Relaxed structures from a DFT study of an O vacancy holding one H in amorphous In-Ga-Mg oxide (In:Ga:Mg = 1:1:1)

They can include metastable forms and reference structures, such as a clean host or a free molecule. Learned potentials proposed many of the starting structures, and made any amorphous part.

A periodic cell (Ga22HIn22Mg22O87, charge +1), relaxed in r2SCAN:
154
Lattice="12.5103 0 0 0 12.5103 0 0 0 12.5103" pbc="T T T"
O 6.954 7.077 0.146
O 2.691 12.202 0.149
O 12.426 4.832 0.263
O 10.16 2.828 0.422
O 2.302 2.956 0.428
Ga 11.997 3.063 0.363
O 10.21 8.626 0.475
Ga 9.112 10.174 0.507
Mg 6.846 2.158 0.653
O 7.279 4.205 0.65
O 5.766 0.361 0.802
Mg 9.356 1.045 1.071
In 2.831 8.08 1.106
O 0.516 8.002 1.183
O 4.941 8.679 1.178
In 5.813 10.761 1.173
O 9.856 11.691 1.166
O 5.1 2.89 1.386
O 9.716 6.064 1.406
O 7.564 9.764 1.409
O 0.063 2.076 1.864
In 9.173 4.145 1.886
Mg 0.365 6.024 1.858
Mg 6.796 7.98 1.918
O 2.452 6.293 1.972
O 2.45 9.84 2.121
O 0.206 11.178 2.055
Mg 1.867 11.991 2.05
O 8.141 2.138 2.15
In 6.003 4.738 2.229
Mg 1.824 2.804 2.31
In 4.709 1.068 2.423
Mg 10.284 7.747 2.462
Ga 11.032 11.319 2.533
Mg 0.491 9.329 2.814
O 2.736 1.16 2.914
O 4.865 11.367 2.962
O 5.977 6.667 3.155
O 8.445 7.897 3.251
O 10.93 9.605 3.296
O 10.556 3.435 3.433
O 11.818 6.813 3.389
Ga 11.629 1.944 3.452
O 1.475 4.317 3.526
O 4.372 4.453 3.523
O 7.705 4.545 3.503
O 10.66 0.349 3.555
Ga 2.865 5.536 3.554
Ga 3.461 10.263 3.57
Ga 7.583 1.821 3.834
O 7.668 12.451 3.754
O 5.729 1.971 4.059
Ga 7.916 6.297 4.053
O 2.153 11.443 4.236
Mg 6.131 11.628 4.515
O 3.942 8.995 4.727
Ga 4.819 3.349 4.901
Mg 8.034 9.02 4.851
O 0.905 9.124 4.902
O 0.175 1.933 4.998
In 2.818 0.704 5.107
O 3.126 6.419 5.135
Ga 11.317 6.396 5.067
In 5.137 7.241 5.062
In 9.234 12.367 5.079
O 9.448 5.889 5.181
Mg 11.3 9.482 5.238
O 8.61 2.172 5.299
In 9.902 3.843 5.372
O 6.491 9.995 5.44
O 3.182 2.667 5.514
In 1.127 3.749 5.515
O 7.172 7.181 5.538
O 4.592 12.168 5.619
O 9.31 10.334 5.83
Ga 1.266 10.807 5.809
O 11.881 4.822 5.903
O 11.152 7.815 6.236
In 2.332 8.12 6.151
O 12.003 11.058 6.254
Mg 4.654 9.969 6.37
O 5.367 4.024 6.47
Mg 12.216 0.894 6.648
O 1.586 0.121 6.741
O 7.319 0.13 6.708
O 10.246 0.515 6.782
Mg 8.591 6.765 6.889
O 2.66 10.169 6.93
Ga 5.532 0.22 7.13
O 4.601 7.966 7.051
Mg 7.478 10.533 7.116
O 2.132 4.227 7.284
O 9.689 3.565 7.43
Mg 3.733 3.123 7.452
In 8.645 1.704 7.581
In 10.415 11.093 7.67
O 7.9 8.53 7.825
O 1.286 7.374 7.881
O 5.532 10.939 7.863
O 4.268 1.192 8.043
Ga 6.371 4.168 8.04
O 7.263 5.762 8.119
O 9.94 6.221 8.177
O 12.119 2.285 8.253
Ga 1.595 5.552 8.323
In 11.619 7.386 8.255
In 6.107 7.613 8.413
In 2.539 11.783 8.445
O 6.912 2.477 8.459
Ga 11.174 3.918 8.463
O 8.576 11.069 8.702
O 12.403 5.278 8.928
O 10.937 9.318 8.96
O 4.73 3.948 9.068
O 11.523 11.95 9.321
Ga 8.878 5.646 9.549
O 1.461 9.962 9.501
O 9.511 1.419 9.575
Mg 5.355 1.897 9.567
Ga 12.166 1.146 9.693
In 8.74 9.119 9.688
Ga 5.514 10.895 9.676
O 1.457 0.466 9.827
O 2.526 6.001 9.852
Ga 12.202 10.351 9.909
Mg 1.796 7.912 9.981
O 6.226 9.239 10.04
O 6.191 0.028 10.237
O 10.444 4.384 10.202
Ga 4.17 5.325 10.16
O 5.433 6.676 10.19
O 3.771 11.359 10.156
O 7.779 4.458 10.444
In 8.328 12.387 10.405
O 8.916 7.223 10.557
O 12.407 7.46 10.766
In 9.12 2.937 11.001
Mg 12.038 5.482 10.953
O 4.142 1.911 11.181
O 8.734 10.511 11.274
O 12.434 2.004 11.357
In 2.211 10.544 11.455
In 1.966 1.406 11.587
O 3.028 8.559 11.551
Mg 4.654 0.064 11.679
Mg 6.614 5.363 11.713
In 5.408 8.21 11.679
O 0.024 10.214 11.72
O 4.634 4.879 11.896
O 8.156 1.303 11.98
H 5.209 10.633 11.966
Ga 11.994 8.522 12.277
Ga 4.022 3.283 12.465
Mg 8.939 7.074 12.484

A periodic cell (Ga22HIn22Mg22O87, charge +1), relaxed in HSE06:
154
Lattice="12.5103 0 0 0 12.5103 0 0 0 12.5103" pbc="T T T"
O 6.949 7.078 0.136
O 2.682 12.184 0.137
O 12.423 4.826 0.251
O 10.156 2.831 0.41
O 2.315 2.935 0.435
Ga 11.995 3.058 0.359
O 10.208 8.636 0.476
Ga 9.106 10.183 0.501
Mg 6.846 2.158 0.667
O 7.266 4.202 0.673
O 5.757 0.356 0.809
Mg 9.346 1.048 1.056
In 2.823 8.087 1.11
O 0.516 8.017 1.188
O 4.933 8.67 1.157
In 5.797 10.756 1.168
O 9.849 11.694 1.178
O 5.097 2.889 1.391
O 9.694 6.064 1.402
O 7.548 9.768 1.382
Mg 0.362 6.043 1.833
O 0.052 2.094 1.876
In 9.172 4.145 1.883
Mg 6.797 7.981 1.908
O 2.442 6.308 1.978
Mg 1.878 11.977 2.044
O 2.457 9.835 2.137
O 0.212 11.189 2.059
O 8.145 2.131 2.156
Mg 1.824 2.786 2.314
In 6.013 4.732 2.253
In 4.713 1.069 2.424
Mg 10.28 7.751 2.454
Ga 11.038 11.325 2.534
Mg 0.493 9.341 2.814
O 2.747 1.143 2.914
O 4.87 11.359 2.958
O 5.987 6.673 3.151
O 8.448 7.912 3.257
O 10.944 9.614 3.298
O 10.532 3.422 3.436
O 11.802 6.802 3.364
Ga 11.617 1.944 3.459
O 1.509 4.297 3.536
O 4.385 4.468 3.532
O 7.717 4.562 3.496
Ga 2.87 5.538 3.547
O 10.671 0.337 3.577
Ga 3.464 10.268 3.581
Ga 7.591 1.819 3.842
O 7.674 12.456 3.787
O 5.734 1.984 4.042
Ga 7.921 6.311 4.049
O 2.161 11.444 4.249
Mg 6.136 11.613 4.508
O 3.962 9.009 4.734
Ga 4.808 3.341 4.896
Mg 8.043 9.02 4.868
O 0.921 9.123 4.907
O 0.152 1.946 5.01
Ga 11.306 6.393 5.042
In 2.833 0.69 5.119
O 3.141 6.449 5.111
In 5.144 7.258 5.052
In 9.243 12.367 5.092
O 9.441 5.888 5.188
Mg 11.308 9.485 5.235
O 8.609 2.186 5.306
In 9.905 3.849 5.372
O 6.507 10.001 5.449
O 3.18 2.65 5.507
In 1.118 3.746 5.505
O 7.169 7.184 5.533
O 4.61 12.175 5.611
O 9.319 10.342 5.835
Ga 1.268 10.802 5.811
O 11.882 4.825 5.86
O 11.165 7.81 6.208
In 2.344 8.122 6.15
O 12.01 11.044 6.268
Mg 4.669 9.963 6.377
O 5.354 4.016 6.462
O 1.59 0.112 6.745
O 7.329 0.144 6.741
Mg 12.216 0.898 6.652
O 10.246 0.515 6.787
Mg 8.563 6.756 6.898
O 2.665 10.166 6.931
O 4.614 7.965 7.045
Ga 5.539 0.219 7.127
Mg 7.487 10.541 7.124
O 2.12 4.229 7.265
Mg 3.726 3.125 7.442
O 9.721 3.554 7.422
In 8.641 1.719 7.581
In 10.423 11.103 7.672
O 7.884 8.529 7.844
O 1.278 7.364 7.863
O 5.537 10.943 7.861
O 4.289 1.208 8.025
Ga 6.346 4.177 8.028
O 7.241 5.766 8.132
O 9.919 6.25 8.184
In 11.614 7.382 8.211
O 12.128 2.268 8.277
Ga 1.584 5.548 8.314
In 6.097 7.621 8.423
In 2.52 11.753 8.448
O 6.92 2.509 8.471
Ga 11.18 3.888 8.485
O 8.597 11.058 8.705
O 12.389 5.279 8.911
O 10.949 9.308 8.946
O 4.712 3.959 9.057
O 11.541 11.945 9.321
O 1.461 9.957 9.498
O 9.46 1.419 9.572
Mg 5.352 1.903 9.554
Ga 8.883 5.664 9.565
Ga 12.211 1.125 9.703
In 8.758 9.121 9.681
Ga 5.504 10.894 9.67
O 1.486 0.461 9.833
O 2.511 5.992 9.843
Ga 12.203 10.337 9.903
Mg 1.776 7.895 10.002
O 6.2 9.242 10.051
O 3.764 11.354 10.142
O 6.188 0.019 10.236
O 10.447 4.372 10.201
Ga 4.157 5.327 10.158
O 5.398 6.693 10.184
In 8.313 12.385 10.403
O 7.805 4.485 10.48
O 8.928 7.243 10.564
O 12.406 7.454 10.787
Mg 12.031 5.487 10.945
In 9.109 2.934 10.995
O 4.145 1.908 11.18
O 8.742 10.518 11.266
O 12.454 1.98 11.371
In 2.215 10.536 11.442
In 1.982 1.393 11.597
O 3.001 8.559 11.564
Mg 4.663 0.066 11.674
Mg 6.611 5.352 11.736
In 5.41 8.201 11.677
O 0.033 10.204 11.706
O 4.632 4.865 11.88
O 8.147 1.308 11.978
H 5.174 10.639 11.975
Ga 11.993 8.525 12.283
Ga 4.028 3.275 12.466
Mg 8.932 7.082 12.485

A periodic cell (Ga22In22Mg22O88), relaxed in r2SCAN:
154
Lattice="12.5103 0 0 0 12.5103 0 0 0 12.5103" pbc="T T T"
O 6.969 7.16 0.114
O 2.667 12.237 0.116
Ga 11.986 3.087 0.344
O 12.411 4.86 0.256
O 10.143 2.867 0.407
O 2.284 2.96 0.392
O 10.229 8.659 0.464
Ga 9.129 10.207 0.482
Mg 6.822 2.181 0.63
O 7.25 4.245 0.649
O 5.777 0.365 0.807
Mg 9.342 1.079 1.038
In 2.875 8.1 1.114
O 0.518 8.023 1.19
In 5.845 10.775 1.224
O 9.858 11.731 1.151
O 4.96 8.687 1.272
O 5.077 2.907 1.375
O 9.678 6.105 1.396
O 7.602 9.771 1.397
Mg 0.362 6.059 1.845
O 0.043 2.104 1.85
In 9.151 4.177 1.864
Mg 6.805 7.996 1.918
O 2.45 6.313 1.972
Mg 1.869 12.007 2.008
O 8.119 2.154 2.127
O 2.451 9.874 2.103
O 0.2 11.223 2.076
In 5.987 4.743 2.234
Mg 1.813 2.816 2.28
In 4.696 1.081 2.402
Mg 10.268 7.775 2.457
Ga 11.019 11.348 2.527
Mg 0.492 9.365 2.787
O 2.726 1.181 2.901
O 4.863 11.407 2.993
O 5.991 6.668 3.158
O 8.441 7.921 3.286
O 10.924 9.625 3.271
Ga 11.609 1.969 3.433
O 10.534 3.46 3.407
O 11.792 6.811 3.381
O 1.471 4.323 3.515
O 4.367 4.468 3.533
O 7.701 4.548 3.504
Ga 2.856 5.545 3.55
O 10.642 0.374 3.551
Ga 3.466 10.278 3.557
O 7.653 12.452 3.748
Ga 7.571 1.82 3.811
Ga 7.896 6.308 4.049
O 5.716 1.974 4.051
O 2.161 11.466 4.217
Mg 6.122 11.662 4.561
O 3.936 9.016 4.727
Ga 4.822 3.356 4.905
Mg 8.02 9.014 4.912
O 0.89 9.136 4.86
O 0.136 1.97 4.985
In 2.843 0.715 5.101
O 3.112 6.441 5.124
Ga 11.303 6.403 5.064
In 5.124 7.263 5.06
In 9.223 12.375 5.074
O 9.438 5.899 5.174
Mg 11.282 9.491 5.211
O 8.599 2.166 5.275
In 9.873 3.849 5.343
O 3.178 2.686 5.505
In 1.118 3.762 5.507
O 7.15 7.163 5.548
O 6.478 10.011 5.464
O 4.575 12.155 5.668
O 9.314 10.351 5.811
Ga 1.246 10.827 5.758
O 11.863 4.828 5.905
In 2.312 8.145 6.131
O 11.147 7.829 6.226
O 11.99 11.066 6.216
Mg 4.637 9.993 6.4
O 5.386 4.049 6.461
Mg 12.195 0.941 6.636
O 1.556 0.151 6.693
O 7.294 0.15 6.71
O 10.236 0.528 6.776
Mg 8.604 6.76 6.882
O 2.619 10.182 6.896
O 4.599 7.979 7.048
Mg 7.457 10.554 7.144
Ga 5.512 0.199 7.198
O 2.135 4.263 7.261
Mg 3.744 3.167 7.448
O 9.645 3.586 7.397
In 8.637 1.714 7.575
O 7.967 8.531 7.75
In 10.43 11.097 7.657
O 1.277 7.397 7.862
O 5.529 10.933 7.923
O 4.298 1.292 8.008
Ga 6.375 4.201 8.045
O 7.279 5.791 8.133
O 12.072 2.351 8.21
O 9.97 6.185 8.154
Ga 1.595 5.58 8.309
In 11.611 7.421 8.258
Ga 11.14 4.002 8.405
In 6.133 7.649 8.394
In 2.446 11.802 8.406
O 6.957 2.538 8.508
O 8.597 11.104 8.678
O 12.407 5.311 8.921
O 10.958 9.348 8.96
O 4.735 4.013 9.061
O 11.543 11.974 9.292
O 1.465 9.976 9.489
O 9.556 1.44 9.575
Mg 5.365 1.919 9.562
Ga 8.883 5.682 9.551
O 1.411 0.596 9.727
Ga 12.094 1.214 9.661
In 8.706 9.156 9.663
O 2.515 6.021 9.841
Ga 5.5 10.884 9.794
O 6.382 9.216 9.907
Ga 12.22 10.389 9.928
Mg 1.781 7.924 9.988
O 3.703 11.491 10.013
O 6.205 0.094 10.157
O 10.439 4.411 10.18
Ga 4.178 5.395 10.162
O 5.422 6.753 10.208
In 8.313 12.42 10.379
O 7.785 4.526 10.482
O 8.982 7.266 10.529
O 12.405 7.477 10.765
Mg 12.033 5.504 10.939
In 9.109 2.972 10.975
O 4.157 1.917 11.178
O 8.777 10.559 11.25
O 12.407 2.03 11.345
In 2.352 10.54 11.417
In 1.96 1.415 11.522
O 3.005 8.524 11.55
Mg 4.678 0.039 11.666
Mg 6.587 5.441 11.719
In 5.453 8.383 11.672
O 0.078 10.238 11.724
O 5.155 10.56 11.79
O 4.62 4.901 11.892
O 8.142 1.345 11.954
Ga 12.02 8.558 12.272
Ga 4.008 3.296 12.438
Mg 8.947 7.126 12.456

A periodic cell (Ga22HIn22Mg22O87, net moment 1 μB), relaxed in r2SCAN:
154
Lattice="12.5103 0 0 0 12.5103 0 0 0 12.5103" pbc="T T T"
O 7.029 7.092 0.148
O 0 4.724 0.282
In 1.493 10.459 0.286
O 2.349 2.915 0.405
Ga 12.072 2.965 0.391
O 9.957 8.588 0.447
O 2.574 12.308 0.386
O 10.235 2.76 0.471
Mg 6.852 2.172 0.637
Ga 9.032 10.193 0.55
O 7.297 4.232 0.678
O 5.75 0.396 0.752
In 3.199 7.889 1.021
Mg 9.359 1.018 1.058
O 5.105 8.795 1.235
In 5.856 10.817 1.171
O 9.901 11.671 1.168
O 5.109 2.919 1.337
O 9.905 5.973 1.31
O 12.45 7.87 1.26
O 7.629 9.921 1.779
O 0.308 11.364 1.789
O 0.249 2.006 1.95
In 9.19 4.122 1.877
Mg 0.254 5.968 1.855
Mg 6.874 7.993 1.905
O 2.31 6.363 2.023
O 8.15 2.117 2.138
Mg 1.493 0.269 2.187
O 2.247 9.447 2.154
In 4.614 1.092 2.328
Mg 1.955 3.074 2.317
In 6.007 4.749 2.256
Mg 10.397 7.673 2.339
Ga 11.155 11.29 2.463
O 4.687 11.419 2.853
Mg 0.442 8.724 3.036
O 2.771 1.449 3.088
O 5.98 6.711 3.098
O 8.535 7.832 3.201
O 10.997 9.638 3.281
O 10.637 3.464 3.403
Ga 3.224 10.337 3.431
O 10.797 0.318 3.525
Ga 11.683 1.972 3.498
O 4.286 4.446 3.455
O 7.753 4.583 3.478
O 11.924 6.906 3.541
O 1.428 4.441 3.605
Ga 2.849 5.642 3.602
O 7.659 12.397 3.737
Ga 7.529 1.779 3.8
O 5.693 1.99 3.99
Ga 7.912 6.327 4.112
Mg 8.242 9.558 4.13
O 2.017 11.581 4.173
Mg 6.038 11.562 4.352
O 3.881 9.184 4.656
Ga 4.788 3.372 4.864
In 5.233 7.543 4.96
O 0.892 9.128 4.974
O 0.177 1.984 5.058
O 3.239 6.562 5.104
In 9.283 12.482 5.062
In 2.872 0.724 5.223
O 8.661 2.152 5.189
O 9.497 5.903 5.161
Ga 11.335 6.442 5.195
O 6.564 9.884 5.159
In 9.902 3.859 5.332
Mg 11.261 9.522 5.28
O 3.171 2.72 5.557
In 1.151 3.791 5.587
O 7.067 6.909 5.632
O 4.641 12.143 5.576
O 9.331 10.42 5.665
Ga 1.249 10.851 5.813
O 11.88 4.835 5.986
In 2.385 8.161 6.202
O 11.049 7.873 6.321
Mg 4.612 10.092 6.304
O 11.991 11.062 6.288
O 5.437 3.988 6.42
O 7.427 0.175 6.653
Mg 12.262 0.948 6.706
O 1.595 0.096 6.785
O 10.298 0.559 6.789
Mg 8.697 6.858 6.838
O 2.658 10.198 6.916
Mg 7.569 10.406 6.925
O 4.63 8.114 6.997
Ga 5.638 0.238 7.061
O 2.217 4.353 7.297
Mg 3.794 3.186 7.442
O 9.694 3.561 7.375
In 8.69 1.718 7.606
O 5.688 10.929 7.717
In 10.428 11.146 7.697
O 1.233 7.401 7.828
O 7.96 8.525 7.776
O 4.461 1.327 7.893
Ga 6.415 4.19 7.985
O 7.363 5.752 8.133
O 12.115 2.359 8.241
O 10.032 6.133 8.157
In 6.152 7.597 8.29
Ga 11.182 4.037 8.386
Ga 1.64 5.654 8.36
In 11.615 7.449 8.364
O 7.023 2.559 8.53
In 2.354 11.549 8.617
O 8.574 11.073 8.659
O 4.77 4.011 9.034
O 12.486 5.266 8.983
O 10.843 9.366 9.009
O 11.531 12.006 9.345
O 1.258 9.901 9.405
Mg 5.412 1.894 9.513
Ga 8.864 5.659 9.505
Ga 5.529 10.904 9.53
O 9.553 1.402 9.588
O 1.48 0.612 9.711
Ga 12.171 1.215 9.675
In 8.668 9.158 9.693
O 2.601 6.196 9.855
O 6.282 9.25 9.937
Ga 12.135 10.39 9.972
O 6.223 0.04 10.14
Ga 4.212 5.404 10.114
O 5.571 6.652 10.11
O 3.839 11.352 10.068
O 10.496 4.346 10.187
Mg 1.716 8.09 10.153
In 8.314 12.399 10.384
O 7.872 4.498 10.541
O 8.942 7.241 10.504
O 12.263 7.399 10.72
In 9.181 2.933 11
Mg 12.059 5.394 10.965
O 4.171 1.866 11.132
O 8.528 10.532 11.346
O 12.46 1.906 11.414
In 2.022 1.332 11.538
In 5.535 8.207 11.616
Mg 4.664 12.483 11.575
Mg 6.614 5.362 11.715
O 4.644 4.877 11.841
O 12.124 10.158 11.787
O 2.382 8.808 11.87
H 5.424 10.664 11.927
O 8.176 1.321 11.974
Ga 11.718 8.391 12.209
Ga 4.051 3.263 12.382
Mg 8.96 6.945 12.426

A periodic cell (Ga22HIn22Mg22O87, net moment 1 μB), relaxed in HSE06:
154
Lattice="12.5103 0 0 0 12.5103 0 0 0 12.5103" pbc="T T T"
O 7.003 7.052 0.19
O 12.496 4.72 0.27
In 1.48 10.487 0.286
O 2.576 12.324 0.344
O 2.354 2.918 0.404
Ga 12.071 2.958 0.379
O 9.973 8.598 0.427
O 10.237 2.751 0.457
Ga 9.042 10.211 0.505
Mg 6.855 2.166 0.649
O 7.305 4.216 0.664
O 5.727 0.408 0.757
In 3.165 7.918 1.021
Mg 9.35 1.01 1.056
In 5.778 10.812 1.124
O 12.455 7.871 1.246
O 9.898 11.665 1.191
O 5.112 2.93 1.338
O 9.878 5.982 1.336
O 5.064 8.769 1.278
O 7.542 9.894 1.505
O 0.304 11.452 1.723
Mg 0.238 5.982 1.824
In 9.207 4.109 1.865
Mg 6.888 8.043 1.921
O 0.249 2.02 1.95
O 2.287 6.402 2.037
Mg 1.519 0.313 2.108
O 8.163 2.126 2.144
In 6.028 4.757 2.236
O 2.24 9.48 2.162
Mg 1.961 3.064 2.314
Mg 10.418 7.732 2.329
In 4.656 1.101 2.364
Ga 11.181 11.284 2.455
O 4.709 11.413 2.859
Mg 0.474 8.694 3.044
O 2.791 1.434 3.071
O 6.044 6.706 3.14
O 8.574 7.889 3.202
O 11.142 9.641 3.272
O 10.625 3.424 3.405
O 4.311 4.49 3.437
Ga 3.248 10.331 3.444
Ga 11.68 1.939 3.499
O 7.757 4.585 3.452
O 11.922 6.894 3.517
O 10.805 0.286 3.55
O 1.463 4.421 3.607
Ga 2.847 5.646 3.585
Ga 7.556 1.824 3.822
O 7.643 12.463 3.763
O 5.717 2.055 3.978
Ga 7.977 6.323 4.033
O 2.045 11.559 4.2
Mg 6.08 11.535 4.352
O 3.929 9.164 4.648
Ga 4.778 3.4 4.846
Mg 8.118 9.038 4.793
In 5.227 7.487 4.972
O 0.928 9.095 4.993
In 9.258 12.402 5.041
O 0.17 1.977 5.063
O 3.253 6.558 5.092
In 2.874 0.715 5.222
O 8.666 2.174 5.225
O 9.487 5.86 5.161
Ga 11.322 6.429 5.156
In 9.957 3.834 5.349
Mg 11.3 9.519 5.262
O 6.523 9.966 5.344
O 3.179 2.713 5.535
O 7.26 7.242 5.494
In 1.15 3.773 5.57
O 4.657 12.174 5.551
O 9.34 10.372 5.757
Ga 1.276 10.828 5.816
O 11.896 4.837 5.921
In 2.407 8.147 6.204
O 11.007 7.859 6.275
Mg 4.651 10.078 6.307
O 12.016 11.046 6.292
O 5.413 4.084 6.381
O 7.407 0.176 6.694
O 10.275 0.525 6.75
Mg 12.253 0.894 6.685
O 1.613 0.07 6.788
Mg 8.704 6.832 6.867
O 2.687 10.168 6.918
O 4.672 8.061 6.986
Ga 5.608 0.255 7.054
Mg 7.515 10.55 7.055
O 2.19 4.331 7.284
Mg 3.792 3.212 7.419
O 9.745 3.554 7.389
In 8.685 1.727 7.572
In 10.422 11.127 7.674
O 1.196 7.347 7.76
O 7.949 8.553 7.798
O 5.622 10.972 7.774
O 4.462 1.374 7.877
Ga 6.389 4.216 7.96
O 7.339 5.783 8.073
O 10.013 6.184 8.193
O 12.12 2.295 8.253
In 11.617 7.451 8.312
In 6.158 7.648 8.348
Ga 1.617 5.63 8.353
O 7.006 2.586 8.47
Ga 11.199 3.944 8.457
In 2.351 11.509 8.617
O 8.59 11.089 8.673
O 4.758 4.044 9.008
O 12.476 5.219 8.987
O 10.849 9.346 8.98
O 11.524 11.984 9.329
O 1.244 9.86 9.369
Mg 5.411 1.912 9.494
Ga 8.85 5.68 9.514
O 9.487 1.422 9.565
Ga 5.497 10.918 9.585
O 1.488 0.559 9.729
Ga 12.209 1.161 9.681
In 8.7 9.165 9.692
O 2.595 6.206 9.824
Ga 12.131 10.369 9.949
O 6.263 9.27 9.988
Ga 4.207 5.421 10.107
O 5.571 6.659 10.113
O 3.808 11.379 10.08
O 6.21 0.053 10.168
O 10.487 4.329 10.208
Mg 1.691 8.08 10.19
In 8.3 12.413 10.372
O 7.858 4.495 10.504
O 8.88 7.248 10.529
O 12.255 7.388 10.714
In 9.154 2.93 10.995
Mg 12.042 5.395 10.96
O 4.161 1.896 11.114
O 8.648 10.567 11.28
O 12.481 1.908 11.4
In 2.036 1.353 11.517
Mg 4.632 0.01 11.586
Mg 6.618 5.348 11.709
In 5.54 8.178 11.656
O 4.642 4.874 11.822
O 12.138 10.149 11.759
O 2.327 8.822 11.891
H 5.239 10.669 11.924
O 8.174 1.324 11.976
Ga 11.726 8.393 12.2
Ga 4.056 3.268 12.387
Mg 8.937 6.968 12.458

A periodic cell (Ga22HIn22Mg22O87, charge -1), relaxed in r2SCAN:
154
Lattice="12.5103 0 0 0 12.5103 0 0 0 12.5103" pbc="T T T"
O 6.92 7.151 0.223
O 0.003 4.745 0.284
In 1.384 10.387 0.341
O 2.337 2.901 0.393
Ga 12.068 2.98 0.388
O 9.93 8.605 0.417
O 10.227 2.788 0.453
Ga 9.046 10.224 0.518
O 2.408 12.229 0.504
Mg 6.844 2.185 0.62
O 5.739 0.414 0.715
O 7.288 4.252 0.652
In 3.388 7.945 0.9
Mg 9.356 1.051 1.04
O 9.926 11.717 1.111
In 5.893 10.842 1.219
O 5.104 2.932 1.31
O 9.872 5.998 1.277
O 12.373 7.941 1.275
Mg 0.319 6.041 1.832
O 7.676 9.946 1.753
O 0.199 1.973 1.924
In 9.188 4.152 1.862
O 2.359 6.485 1.973
Mg 6.775 8.072 2.011
O 8.148 2.148 2.117
O 4.967 9.091 2.064
O 2.307 9.434 2.107
O 0.245 11.062 2.061
In 6.008 4.748 2.237
In 4.623 1.129 2.327
Mg 1.903 2.987 2.295
Mg 10.377 7.687 2.324
Mg 1.553 12.482 2.413
Ga 11.027 11.291 2.519
O 4.793 11.58 2.919
Mg 0.543 8.844 2.966
O 2.752 1.411 3.074
O 5.968 6.66 3.124
O 8.493 7.798 3.182
Ga 3.628 10.094 3.206
O 10.627 3.484 3.385
O 4.277 4.448 3.427
O 10.576 9.711 3.376
O 10.766 0.347 3.54
Ga 11.668 1.986 3.477
O 1.439 4.453 3.513
O 7.747 4.561 3.469
Ga 2.858 5.671 3.512
O 11.927 6.975 3.515
O 7.723 12.474 3.738
Ga 7.566 1.857 3.803
O 5.72 2.037 3.978
Ga 7.892 6.31 4.11
Mg 8.438 9.59 4.053
O 2.165 11.509 4.152
Mg 6.142 11.603 4.388
O 3.888 9.143 4.724
Ga 4.78 3.395 4.845
O 0.831 9.141 4.943
O 0.144 2.021 5.047
In 5.219 7.498 4.967
In 9.284 0.012 5.109
O 9.508 5.912 5.145
O 3.196 6.528 5.079
O 6.692 9.901 5.108
In 2.962 0.669 5.195
O 8.679 2.216 5.215
Ga 11.344 6.49 5.157
In 9.979 3.884 5.344
Mg 11.269 9.56 5.295
O 3.178 2.694 5.525
In 1.185 3.81 5.512
O 7.05 6.858 5.65
O 4.718 12.127 5.612
Ga 1.305 10.859 5.733
O 9.376 10.476 5.781
O 11.932 4.887 5.915
In 2.36 8.162 6.147
O 11.017 7.896 6.307
Mg 4.616 10.09 6.309
O 12.045 11.13 6.261
O 5.414 3.994 6.414
O 7.459 0.211 6.662
Mg 12.308 0.917 6.68
O 1.663 0.11 6.775
O 10.328 0.601 6.809
Mg 8.718 6.862 6.819
O 2.653 10.176 6.909
Mg 7.606 10.366 6.9
O 4.639 8.091 7.007
Ga 5.68 0.23 7.094
O 2.21 4.331 7.265
Mg 3.779 3.151 7.418
O 9.769 3.581 7.389
In 8.714 1.76 7.607
O 5.733 10.903 7.704
In 10.434 11.16 7.68
O 1.202 7.379 7.769
O 7.975 8.509 7.766
O 4.474 1.311 7.897
Ga 6.4 4.182 7.971
O 7.384 5.718 8.107
O 10.017 6.184 8.183
O 12.173 2.324 8.264
Ga 1.631 5.644 8.316
In 11.607 7.47 8.342
In 6.177 7.565 8.26
O 7.023 2.561 8.527
Ga 11.23 3.969 8.451
In 2.357 11.515 8.609
O 8.574 11.073 8.658
O 4.75 3.968 9.015
O 12.502 5.241 8.992
O 10.831 9.375 8.999
O 11.517 12.01 9.346
O 1.224 9.878 9.372
Mg 5.398 1.901 9.511
Ga 8.849 5.675 9.505
Ga 5.553 10.853 9.51
O 9.547 1.43 9.584
Ga 12.215 1.185 9.693
In 8.651 9.157 9.691
O 1.495 0.53 9.782
O 2.612 6.208 9.796
O 6.282 9.2 9.924
Ga 12.121 10.393 9.969
O 6.231 0.01 10.116
Ga 4.204 5.379 10.074
O 5.606 6.574 10.056
Mg 1.675 8.077 10.147
O 3.864 11.296 10.063
O 10.506 4.337 10.201
In 8.328 12.408 10.357
O 7.866 4.506 10.54
O 8.848 7.24 10.533
O 12.209 7.399 10.695
In 9.167 2.947 11.004
Mg 12.039 5.406 10.97
O 4.151 1.814 11.136
O 8.519 10.554 11.324
O 12.459 1.897 11.423
In 5.392 8.125 11.54
Mg 4.743 12.458 11.529
In 1.994 1.245 11.635
Mg 6.595 5.391 11.701
O 4.63 4.842 11.795
O 12.033 10.195 11.784
O 2.145 8.745 11.901
O 8.164 1.328 11.959
H 5.357 10.56 12.035
Ga 11.686 8.4 12.185
Ga 4.032 3.24 12.355
Mg 8.858 7.004 12.47
